First-principles data

HfMoSn2Se8 (C2/m), sheet, number of layers: 1 by r²SCAN+rVV10 (remark: not the ground state) => cleavage energy 0.31 J/m²
CuAsF5 (C2/c), sheet, 2 layers by SevenNet-0+D3(BJ) (machine-learned potential) (remark: not the ground state) => cleavage energy 0.36 J/m²
B2S2O9 (C2), sheet, 3-layer by rVV10 => cleavage energy 0.29 J/m²
Pd2Se3 (Cmcm), sheet, 1 layer by rVV10 => cleavage energy 0.42 J/m²
ordered GaTe0.25S0.75 (Cm), sheet, 2-layer by r²SCAN+D3(BJ) => cleavage energy 0.26 J/m²
W4MoS6Te4 (Cm), sheet, 1 layer by r²SCAN+D3(BJ) => cleavage energy 0.43 J/m²
RhTeBr (P21/m), sheet, 1 layer by HSE06+D3 => cleavage energy 0.26 J/m²
ordered In0.75Ga0.25Se0.75S0.25 (Pmc21), sheet, number of layers: 1 by r²SCAN+D4 => cleavage energy 0.21 J/m²